Q: What does r2SCAN with semicore states give for an O atom (bonded to 2 In and 1 Ga at 1.86 to 2.20 Å) in a-InGaZnO₄ (quenched structure 8, no defects) (remark: such values missed their lab check; a learned potential made the glass)?
A: The oxygen-17 quadrupolar coupling C_Q is 4.78 MHz.

Task: estimate the r2SCAN+rVV10//rev-vdW-DF2 result for the reaction H2* → 2 H* on Al-terminated Al3Ta(110) (remark: not checked against measurements).
Answer: energy change of the surface reaction, each species adsorbed on its own 0.15 eV

Q: What does transition-state theory on r2SCAN+rVV10 give for MoO2Cl2 adsorbed on a full inhibitor layer of HCOOH (bound by HCOOH + OH* → CHO2* + H2O; 4.5 per nm²) on amorphous Al₂O₃ film surface with an areal OH density of 7.2/nm² (in-plane cell area 1.11 nm², pressure of the gas 10 Pa) (remark: not checked against measurements; one patch of a glass that a learned potential made; the slab has a lower form; with estimated vibrations)?
A: The log10 θ_eq of the intact molecule at 400 °C, neglecting reactions is -6.4.

Q: What does ωB97M-V//ωB97X-D3(BJ) give for MoF₄(OH)⁺ → MoF₄⁺ + OH (gas phase) (remark: not checked against measurements; a structure keeps a stray imaginary mode)?
A: The ΔE_diss(0 K) is 3.17 eV.